DFT results

PW6B95-D3(BJ)//ωB97X-D3(BJ) predicts that the pre-reaction complex of the gas-phase ligand exchange Hf(CH3)I3 + Al(CH3)3 → Hf(CH3)2I2 + Al(CH3)2I (singlet) (remark: not checked against measurements) has a ΔH_298 with respect to the isolated reactants of -88.8 kJ/mol.
r²SCAN gives Se substituting for O (Se_O) in β-Ga2O3 (charge +2, on the O site with 3 Ga at 1.84 to 1.94 Å) (remark: such values missed their lab check) a ΔEB(O 1s) w.r.t. perfect bulk (initial-state approx., 1 atom, 1.9 Å from defect center) of 2.55 eV, a ΔEB(O 1s) w.r.t. perfect bulk (initial-state approx., 1 atom, 2.8 Å from defect center) of 0.56 eV, an initial-state O 1s core-level binding-energy shift relative to the perfect crystal (single atom 2.9 Å from the defect center, lower value of the 2 inequivalent sites at that distance) of 0.69 eV, an initial-state ΔEB(O 1s) w.r.t. perfect crystal (one atom at r = 2.9 Å from defect center, higher-valued of 2 site types at this r) of 0.81 eV, an initial-state O 1s core-level binding-energy shift relative to the perfect crystal (single atom 3.0 Å from the defect center, lower value of the 2 inequivalent sites at that distance) of 0.53 eV and an initial-state ΔEB(O 1s) w.r.t. perfect crystal (one atom at r = 3.0 Å from defect center, higher-valued of 2 site types at this r) of 0.67 eV.
ωB97M-V/SMD//B3LYP-D4 gives the intermediate in the aqueous cleavage of the Sn-O bond of Sn(CH3)2(OH)-OSn(OH)2CH3 (a cluster model of a tin-oxo resist) by HCl (3 further explicit waters, etchant at 1 mol/L, its parts already together, a path on which the metal first binds the new group; at this point: with the bond whole and a new group other than water on the metal) a WBI(Sn–O_leaving) of 0.32, an intrinsic atomic orbital partial charge on the central tin atom of 1.64 e, a leaving O atom charge (IAO) of -0.88 e and a Wiberg bond index (WBI) for the new Sn-Cl bond of 0.48.
rev-vdW-DF2 gives an ordered monolayer of the phosphonic acid C12H11O3P (R-PO(OH)2 → RPO3H* + H*, R = biphenyl-4-yl, H* on a surface anion) on clean rutile SnO2(110) slab (remark: not checked against measurements; sensitive to the slab's thickness; a small difference, which magnifies errors; at one density or more, not every molecule is bonded to the surface; at one density or more, protons moved, so the layer isn't quite the equation's product; at one density or more, a proton has passed between the heads, so the equation gives their average form) an incremental reaction energy per added molecule (3.11 → 4.66 nm⁻², negative if exothermic) of -1.7 eV.
r²SCAN+rVV10 predicts that the reaction N-H* + BCl3 → N-BCl2* + HCl (first ligand exchange) on (101)-oriented alpha-cristobalite SiO2 with a surface concentration of 4.9 NH2/nm2 (1.63 nm² cell) (remark: the surface is metastable, as it has a lower form) has an energy of the slab's highest occupied state with respect to vacuum prior to reaction of -5.93 eV, an E_LUMO − E_vac of the slab before reaction of -0.50 eV, an energy of the slab's highest occupied state with respect to vacuum after reaction and desorption of any gaseous byproduct of -6.14 eV and an energy of the slab's lowest unoccupied state relative to the vacuum level after reaction and removal of any gas-phase product of -0.92 eV.
TASK gives near-interfacial V_O defect with one Cl atom added, a-HfO2 on a-InGaZnO4 (5.7 Å into the amorphous HfO2 from interface 1) (remark: one site in one model; the passivant doesn't stay bonded at the defect; includes a wider rearrangement of the stack; its depth differs with its charge; the same calculation in HSE06 missed its lab check) a (+3/+1) charge transition level above the a-InGaZnO4 VBM of 0.61 eV.
DD-PBE0 on HSE06 geometries gives Sc substituting for Al next to a N self-interstitial (Sc_Al–N_i) in wurtzite AlN (P63mc) (charge 0, spin 1/2, about Cs symmetry, nucleus: N with 4 Al at 1.87 to 1.90 Å, 2.74 Å from the atom with the most spin, mean of 2 alike) (remark: the sign means little, as η is near 1) a ¹⁴N nuclear quadrupole coupling constant of 0.30 MHz.
RPBE on rescaled rev-vdW-DF2 geometries predicts that outward diffusion of H at the Pd(111) surface (the most weakly bound atom of an adsorbed layer of 15.1 H atoms/nm² (9 per cell), with the others left on the surface, from its most stable site up to 2.15 Å deep to that on the surface) (remark: not checked against measurements) has an overall barrier height excluding zero-point energy of 0.07 eV.
ωB97X-D3(BJ) predicts that the transition state of the gas-phase ligand exchange Hf(N(CH3)2)4 + SiCl4 → Hf(N(CH3)2)3Cl + SiCl3N(CH3)2 (singlet path) has a d(Hf–N) of the breaking bond of 2.37 Å, a bond order (Mayer) of the Hf–N bond undergoing cleavage of 0.37, a d(Si–Cl) of the breaking bond of 2.28 Å, a bond order (Mayer) of the Si–Cl bond undergoing cleavage of 0.76, a r(Hf–Cl) for the bond being formed of 2.67 Å and a MBO of the forming Hf–Cl bond of 0.40.
optB88-vdW//rev-vdW-DF2 gives the dissociation step *RhCl(PF3)2 → *RhCl(PF3) + *PF3 on O/Rh(211) with 7.9 O atoms per nm² already on the surface (1.78 nm² cell) (remark: the same calculation in rev-vdW-DF2 missed its lab check on clean surfaces' barriers; the surface itself rearranges; the layer rearranges into a higher form than its reference, and a lower one may exist; it may split as it lands; the barrier may be far too high, as the path may not begin at the reactant's lowest pose) an activation energy from the adsorbed reactant of 0.44 eV.
r²SCAN with HSE06 band edges gives Ti substituting for Ta (Ti_Ta) in B-Ta2O5 (in the growth that favours it most, with chemical potentials relative to the elements of -7.8 eV for Ti and -8.07 eV for Ta) (remark: not checked against measurements) a formation energy in the +1 charge state with the Fermi level at the valence band maximum of 1.03 eV and a formation energy in the 0 charge state with the Fermi level at the valence band maximum of 2.10 eV.
HSE06 predicts that Pd substituting for Al (Pd_Al) in α-Al2O3 (R-3c) (charge 0, spin 1/2, about C1 symmetry, nucleus: O with 4 Al at 1.83 to 2.01 Å, 4.24 Å from the atom with the most spin) has a p-orbital spin population in the atom's PAW sphere of 0.005 electrons.
RPBE//r²SCAN+rVV10 predicts that the etch step (*N)3Si(NH2) + HF(g) → (*N)3SiF + NH3(g) (HF replacing NH2, with a neighbouring group of the surface as the proton's relay) on amorphous Si3N4 with 4.3 NH2 and 4.3 NH per nm² (at the Si that starts bonded to N at 1.72, N at 1.75, N at 1.77 and N at 1.77 Å, whose 1.72 Å bond breaks, 1.16 nm² cell) (remark: r2SCAN+rVV10 missed its lab check on barriers; its edge-sharing tetrahedra may be unusually reactive; one patch of a glass that a learned potential made; one site of one small amorphous model; the surface is metastable, as it has a lower form) has a ΔE‡ relative to the adsorbed reactants of 1.41 eV, an ETS (relative to separated reactants) of 0.77 eV, a reverse barrier from the adsorbed products of 1.93 eV and an overall activation energy (maximum energy rise from any state to any later state, desorption included) of 1.41 eV.
r²SCAN gives an O atom (bonded to 4 Zn; 3.35 Å from the defect) at an O vacancy holding one H (charge -1; as H on metal; the missing O was bonded to 1 In, 1 Ga and 2 Zn; nearest metals Zn at 1.5 Å, Ga at 1.7 Å, Zn at 2.0 Å, In at 2.6 Å and Ga at 3.5 Å) in amorphous phase of In-Ga-Zn-O with 1:3:6 cation stoichiometry (remark: not checked against measurements; a learned potential made the glass; metals trap two of the electrons, and in HSE06 such forms are almost never as stable as charge +1; without the cell's charged background, about 0.2 eV higher per unit of positive charge; with the core hole its sign may differ) an O 1s binding energy shift without final-state effects, relative to the O average in the defect-free film of 0.01 eV and an O 1s binding energy shift in the initial-state approximation, relative to the same atom without the defect of 0.04 eV.
HSE06 on r²SCAN geometries predicts that an O atom (bonded to 2 In and 2 Zn; 3.18 Å from the defect) at interstitial H (charge -1; as a hydroxyl; nearest metals Zn at 2.3 Å, Zn at 2.4 Å, Zn at 2.5 Å, Zn at 2.5 Å and Zn at 2.5 Å) in amorphous indium-zinc oxide (1:3 In:Zn) (remark: such values missed their lab check; a learned potential made the glass; it may ionize in a larger cell; metals trap two of the electrons, and in HSE06 such forms are almost never as stable as charge +1) has a C_Q (e²qQ/h) of ¹⁷O of 2.10 MHz.
HSE06 ΔSCF gives a Si atom (bonded to 2 Si at 2.37 to 2.50 Å and 1 Ge at 2.42 Å; 2.0 Å from the defect's centre; 2.1 Å into the Si0.5Ge0.5 from the interface) at a Ge vacancy (charge -1; spin moment 1 μB; 3.5 Å into the Si0.5Ge0.5 from the interface) in a stack of Si0.5Ge0.5 grown pseudomorphically on Si(001) (remark: atoms' shifts narrowly missed their lab check; one small model of the interface; the mean of any spin-split line; includes a move of the unpaired electrons, which photoemission may not show; the frozen core made Si's shifts 12% too large in test molecules) a Si 2p binding energy shift with respect to the same atom without the defect of -0.12 eV.